At the optB88-vdW//rev-vdW-DF2 level, the reaction NiO(Cp)* → NiO* + (Cp)* on Ni(111) (remark: this method puts whole depositions too far uphill) shows an energy of reaction with all species adsorbed separately of 0.24 eV. According to RPBE on rescaled r2SCAN geometries (VASP), osmium replacing ruthenium at the intrinsic stacking fault on the (111) plane in ruthenium (Fm-3m) (remark: not checked against measurements) has an E<sub>seg</sub> at the site nearest the fault plane, negative for binding of -0.007 eV. At the transition-state theory on ωB97M-V//r2SCAN+rVV10 with a CCSD(T) cluster correction level, the etch step (*O)3Si(OH) + HCl(g) → (*O)3SiCl + H2O(g) (HCl replacing OH) on OH-covered amorphous SiO<sub>2</sub> (4.1 nm⁻²) (four-coordinate silicon site, initial bond distances to oxygen 1.59, 1.61, 1.64 and 1.65 Å, 1.45 nm² cell) (remark: r2SCAN+rVV10 missed its lab check on barriers; a lower path may exist; one patch of a glass that a learned potential made; one site of one small amorphous model; the surface is metastable, as it has a lower form) shows a log10 of the rate in s⁻¹ at which a free site reacts over the barrier with the gas at 1 Torr, 25 °C of -16.5, a log10 of the rate in s⁻¹ at which a free site reacts over the barrier with the gas at 1 Torr, 250 °C of -8.3, a log10 of the rate in s⁻¹ at which a free site reacts over the barrier with the gas at 1 Torr, 600 °C of -3.9, a log10 of the rate constant (s⁻¹) from the adsorbed state at 25 °C of -12.5, a log10 of the rate constant (s⁻¹) from the adsorbed state at 250 °C of -1.7 and a log10 of the rate constant (s⁻¹) from the adsorbed state at 600 °C of 4.0. According to r2SCAN, a missing scandium atom (VSc) in cubic scandia (Ia-3) (charge -3, on the Sc site with 6 O at 2.12 Å, atom: Sc with 6 O at 1.99 to 2.23 Å, 3.2 Å from the defect) has a QTAIM atomic charge of Sc in the ground state of 2.06 e and a Δq<sub>Bader</sub>(Sc) relative to the pristine bulk of -0.01 e.